CoNi7(10-11) surface (No. 187), terminated by CoNi over 2 Ni and, on the other side, terminated by 2 Ni over 2 Ni and 2 Ni
functional: r2SCAN
mean surface energy: 2.46 J/m²
mean tensile surface stress averaged over directions: 2.0 N/m

Y4PdPt3(012) surface (No. 6), terminated by PdPt over 2 Y and, on the other side, terminated by 2 Pt over 2 Y
functional: r2SCAN
mean surface energy: 1.15 J/m²
mean tensile surface stress averaged over directions: 1.1 N/m

Sr4AgZn3(001) surface (No. 25), terminated by Sr over Zn and Ag and, on the other side, terminated by Sr over Zn, Zn, Sr, Sr and Ag
functional: r2SCAN
mean surface energy: 0.38 J/m²
mean tensile surface stress averaged over directions: 0.5 N/m

HfTi3N(001) surface (No. 31), terminated by HfTi3 over N and, on the other side, terminated by N over HfTi3
functional: r2SCAN
mean surface energy: 2.47 J/m²
mean tensile surface stress averaged over directions: 1.1 N/m

La9Ru4In5(110) surface (No. 139), terminated by LaIn3 over 4 La and, on the other side, terminated by 4 La over 2 Ru
functional: r2SCAN
mean surface energy: 1.02 J/m²
mean tensile surface stress averaged over directions: 0.8 N/m

AgCuHgGeS4(001) surface (No. 82), terminated by a half layer of AgCu over 2 S
functional: r2SCAN
mean surface energy: 0.45 J/m²
mean tensile surface stress averaged over directions: 0.0 N/m

SrAl2O4(001) surface (No. 5), terminated by Al over O and, on the other side, terminated by Sr over O
functional: r2SCAN
mean surface energy: 1.32 J/m²
filled surface states above valence top: 1.25 eV
mean tensile surface stress averaged over directions: -0.3 N/m

Nb15MoO41(001) surface (No. 5), terminated by O over NbO, O, Nb, O, O, O, Nb, O, O, NbO, O, O, Nb, O, O, NbO, O, O, Nb, O, O, NbO, O, O, Nb, O, O, O, Nb, O, O, NbO, O, O, Nb and 2 O and, on the other side, terminated by O over O, Nb and O
functional: r2SCAN
mean surface energy: 0.85 J/m²
mean tensile surface stress averaged over directions: 0.6 N/m

CuGeAsSe(10-11) surface (No. 160), terminated by a half layer of Cu over As and, on the other side, terminated by a half layer of Cu over Se
functional: r2SCAN
mean surface energy: 0.70 J/m²
mean tensile surface stress averaged over directions: 0.8 N/m

CaMnIrGe2 (I-4m2), (001) surface, ending in Ca over Ge and, on the other side, ending in Ge over MnIr
functional: r2SCAN
mean surface energy: 1.19 J/m²
mean tensile surface stress averaged over directions: 0.7 N/m

Ti2PtAuAl2(10-10) surface (No. 187), terminated by a half layer of AuAl over 2 Ti and, on the other side, terminated by a half layer of AuAl over PtAl
functional: r2SCAN
mean surface energy: 2.14 J/m²
mean tensile surface stress averaged over directions: 3.0 N/m

NbRhPt4(110) surface (No. 65), terminated by Rh over Pt and, on the other side, terminated by Pt over Pt and Nb
functional: r2SCAN
mean surface energy: 2.46 J/m²
mean tensile surface stress averaged over directions: 2.6 N/m